DFT results

We ran hybrid DFT (HSE06) on InGaCdO4 in R3m (fixed InGaZnO4 cell) and found that its calculated band gap is 2.70 eV.